PBE0 run on SnTiSe₄ [P3m1, No. 156], pressurized to 1.5 GPa (remark: doubtful: the step to a band edge, which was taken from another method's bands, may not hold here) finished: theoretical minimum direct band gap = 1.454 eV
DFT (r2SCAN) run on CuCaP [P6₃/mmc, No. 194], (0001) biaxial strain, ε = +0.75% finished: volume per atom = 18.6 Å³ per atom
DFT-PBE run on α-chromia finished: theoretical electronic band gap = 1.81 eV [experiment: band gap = 3.3 eV (mostly optical)]
DFT-PBEsol run on NbZrSe₂Te₂ [P2/m, No. 10] finished: volume per atom = 24.8 Å³ per atom
DFT-PBEsol run on In3PAsSb [Cm], +2.4% biaxial strain in the (100) plane finished: longest Sb–neighbour distance in the first coordination sphere = 2.821 Å, (100) out-of-plane strain = -1.651 %
DFT-PBEsol run on NaLiMg2F6 [Amm2], +2% biaxial strain in the (100) plane finished: E_strained − E_unstrained = 2.464 meV/atom, average in-plane stress (tensile positive) = 2.431 GPa
DFT-PBEsol run on BiFe [Cmcm, No. 63] (remark: not the ground state) finished: electronic density of states near the Fermi level (within about 0.4 eV) = 1.196 states/eV per atom, largest atomic spin magnetic moment = 2.112 μ_B
DFT-PBEsol run on SnMgO2 [P21/m], -1.5% biaxial strain in the (001) plane, other dimensions held finished: electron effective mass = 0.60 mₑ
DFT-PBE run on ordered Sn₀.₅Ge₀.₅ [I4̄m2, No. 119], (110) biaxial strain, ε = +1% finished: electronic density of states near the Fermi level (within about 0.2 eV) = 0.463 states/eV per atom, average electron speed at the Fermi level = 11.95 10⁵ m/s, E_strained − E_unstrained = 1.476 meV/atom, average in-plane stress (tensile positive) = 1.022 GPa
DFT-PBE run on InTaS₂ [P6̄m2, No. 187] finished: volume per atom = 21.7 Å³ per atom
PBE0@PBE run on ZnSnTe₂, isolated sheet (remark: doubtful) finished: conduction band minimum below the vacuum level = 4.10 eV
DFT-PBE run on 6H-silicon carbide [P6₃mc, No. 186] finished: direction-averaged hole mass m_h (harmonic mean) = 0.616 mₑ [experiment: hole mass = 1 m_e (6H, p-type, Hall measurements)]
MACE-MPA-0 (machine-learned potential) run on NbTiSi₄ [Amm2, No. 38] finished: Voigt–Reuss–Hill shear modulus = 91.88 GPa, E_Hill = 231.1 GPa
DFT-PBEsol run on titanium dibromide (TiBr₂), isolated sheet, uniaxially strained by +2.4% along a shortest lattice vector finished: E_vac − E_VBM = 4.28 eV
PET-OMAD-S (machine-learned potential) run on V₃Li₃S₅Se [Cm, No. 8], (001) biaxial strain, ε = +0.75% finished: E_strained − E_unstrained = 0.785 meV/atom, average in-plane stress (tensile positive) = 1.129 GPa
WC run on CuNiCo [Imm2, No. 44] finished: net spin moment = 0.74 Bohr magnetons per atom